Zr₄Pt₂Pd₂Al₃Ga in Imm2 / SG4 (remark: doubtful: it includes the strain energy of another functional's geometry) / Zr₂PtPdGa₂–Zr₂PtPdAl₂ mixing energy (P6̄m2 endmembers as reference) 3.012 meV/atom
Zr₂PtPdAlGa in Amm2 / PET-OMAD-S (machine-learned potential) / Zr₂PtPdGa₂–Zr₂PtPdAl₂ mixing energy (P6̄m2 endmembers as reference) 7.179 meV/atom